Simulation summary

We ran SevenNet-0 (machine-learned potential) on MnAu3Cu (C2/c) (remark: doubtful: it relaxed to a cell whose proportions differ from the given one's by over 8%; without LO-TO splitting) and found that its maximum zone-center phonon frequency (no LO-TO splitting) is 180 cm⁻¹.

We ran GGA-PBEsol on NpI3 (P63/m) (remark: not the ground state; without LO-TO splitting) and found that its maximum zone-center phonon frequency (no LO-TO splitting) is 116 cm⁻¹.

We ran GGA-PBEsol on tetragonal ordered Hf₀.₅Zr₀.₅GeO₄ (P4̄2m, tetragonal) (remark: without LO-TO splitting) and found that its maximum zone-center phonon frequency (no LO-TO splitting) is 813 cm⁻¹.

When Zr2Ti2W3N7 (R3m) is calculated with PET-OMat-S (machine-learned potential) (remark: without LO-TO splitting), the maximum zone-center phonon frequency (no LO-TO splitting) is 569 cm⁻¹.

When tetragonal Ni₂FeCo (I4̄m2, tetragonal) is calculated with GGA-PBEsol (remark: without LO-TO splitting), the maximum zone-center phonon frequency (no LO-TO splitting) is 272 cm⁻¹.

We ran HSE06 hybrid DFT on hexagonal Ni₃CoInBi (P6̄m2, hexagonal) (remark: without LO-TO splitting) and found that its maximum zone-center phonon frequency (no LO-TO splitting) is 244 cm⁻¹.

When ruthenium (Ru) is calculated with GFN1-xTB (tight binding) (remark: without LO-TO splitting), the maximum zone-center phonon frequency (no LO-TO splitting) is 198 cm⁻¹.

We ran GGA-PBEsol on Sc4Ir3 (R-3m) (remark: without LO-TO splitting) and found that its maximum zone-center phonon frequency (no LO-TO splitting) is 279 cm⁻¹.

We ran PET-OMat-S (machine-learned potential) on trigonal Cs₂NaCrI₆ (P3̄m1, trigonal) (remark: without LO-TO splitting) and found that its maximum zone-center phonon frequency (no LO-TO splitting) is 210 cm⁻¹.

When orthorhombic Ti₅Fe (Cmmm, orthorhombic) is calculated with GGA-PBEsol (remark: without LO-TO splitting), the maximum zone-center phonon frequency (no LO-TO splitting) is 271 cm⁻¹.

When hexagonal ScAl₃C₃ (P6₃/mmc, hexagonal) is calculated with GGA-PBEsol (remark: without LO-TO splitting), the maximum zone-center phonon frequency (no LO-TO splitting) is 784 cm⁻¹.

We ran SevenNet-0 (machine-learned potential) on CdSr2MnO5 (Immm) (remark: not the ground state; without LO-TO splitting) and found that its maximum zone-center phonon frequency (no LO-TO splitting) is 599 cm⁻¹.

When monoclinic SrYGa₈ (C2/m, monoclinic) is calculated with MACE-MPA-0 (machine-learned potential) (remark: doubtful: it relaxed to a cell whose proportions differ from the given one's by over 8%; without LO-TO splitting), the maximum zone-center phonon frequency (no LO-TO splitting) is 225 cm⁻¹.

When rhombohedral TaMo₆ (R3̄m, rhombohedral) is calculated with PET-MAD-S 1.6 (machine-learned potential) (remark: without LO-TO splitting), the maximum zone-center phonon frequency (no LO-TO splitting) is 201 cm⁻¹.

We ran PET-OMAD-S (machine-learned potential) on hexagonal Ca₃Au₂AgAl₃ (P6̄2m, hexagonal) (remark: without LO-TO splitting) and found that its maximum zone-center phonon frequency (no LO-TO splitting) is 255 cm⁻¹.

When rhombohedral BaCoC₂O₆ (R3̄m, rhombohedral) is calculated with MACE-MPA-0 (machine-learned potential) (remark: without LO-TO splitting), the maximum zone-center phonon frequency (no LO-TO splitting) is 1381 cm⁻¹.